| Crystal | Symmetry | System | Theory | Remark | Result | measured |
|---|---|---|---|---|---|---|
| Zr (zirconium) | Fm$\bar{3}$m, cubic | (110)-oriented surface, 4.7 Å thick film | PBEsol | - | E$_{vac}$ − E$_{F}$ 3.35 eV | Zr (phase not stated): work function 4.1 eV (polycrystal, Richardson value with fitted prefactor, thermionic emission) |
| PtPdIn | C2/m, monoclinic | neutral platinum-on-palladium antisite, cell size N$_{atoms}$ = 36 | vdW-DF | - | DOS near E$_{F}$ (about ±0.4 eV) 0.356 states/eV per atom | - |
| Ga$_{3}$Al$_{5}$P$_{4}$As$_{4}$ | R3m, rhombohedral | neutral vacant phosphorus site (site 3 of 4), cell size N$_{atoms}$ = 48 | r2SCAN | doubtful: the moment doesn't fit the electron count, so bands are partly filled on this k-mesh | total magnetization of the cell 0.875 μB; largest single-site spin moment (m$_{max}$) 0.097 μB | - |
| Ta2W3S5Se5 | Cm | neutral W interstitial, 30-atom cell, from the pure elements | r2SCAN+D3(BJ)-ATM | - | formation enthalpy 1.62 eV | - |
| SmMnSi | P4/nmm | (100) surface, 5.9 Å film | MACE-MPA-0 (machine-learned potential) | - | surface energy per unit area 1.26 J/m² | - |
| NbCl$_{2}$BrI | Immm, orthorhombic | neutral vacant bromine site, cell size N$_{atoms}$ = 30 | r2SCAN+D3(BJ) | - | total magnetization of the cell 3 μB; largest single-site spin moment (m$_{max}$) 0.674 μB | - |
| WPt6Cu | P4/mmm | Co substituting for Pt (next to 4 Cu and 8 Pt), 1 in 24 | r2SCAN | - | cell length a 3.931 angstrom; lattice parameter c 7.636 angstrom; average distance from the impurity site to the 12 nearest atoms 2.741 angstrom; volume change per atom -0.575 % | - |
| CaLa$_{2}$HfO$_{6}$ | R3, rhombohedral | bismuth at the hafnium position, 1 out of 4 | WC | - | total magnetization of the cell 1 μB; largest single-site spin moment (m$_{max}$) 0.177 μB | - |